Calculated properties

Formula, Symmetry, Functional, Remark, Formation energy from the elements [eV/atom]
tetragonal Zn2GeO4 (zinc germanate), "I-42d, tetragonal", LDA, doubtful: it includes the strain energy of another functional's geometry, -1.80
rhombohedral BaMgSeSO8, "R3, rhombohedral", HSE06, -, -1.94
hexagonal Ca3NiAl3Si2, "P-62m, hexagonal", r²SCAN, -, -0.48
tetragonal Ta2Rh, "I4/mcm, tetragonal", optB88-vdW, doubtful: it includes the strain energy of another functional's geometry, -0.29